Calculated properties

compound  case  functional  remark  vertical CTL (0 → -1) referenced to the VBM of a-InGa3Zn2O8 [eV]  E(q = -1, geometry of q = 0) − E(q = -1, relaxed geometry) [eV]  vertical CTL (-1 → 0) referenced to the VBM of a-InGa3Zn2O8 [eV]  E(q = 0, geometry of q = -1) − E(q = 0, relaxed geometry) [eV]  ΔQ between the relaxed geometries of charge states 0 and -1 [amu^½ Å]
substitutional N on an O site near the amorphous HfO2/amorphous InGa3Zn2O8 interface  2.3 Å from interface 1 in a-InGa3Zn2O8, coordinated by 2 Ga and 1 In  HSE06  one site in one model; the glass itself may hold the carrier; includes a wider rearrangement of the stack; not converged with the cell's size; this method missed its lab check; includes rebonding  3.88  1.36  0.69  1.84  18.4